[r2SCAN] Rb3CsH4 [Pm-3m]: mixing energy relative to RbH and CsH in the Fm-3m structure = 10.69 meV atom⁻¹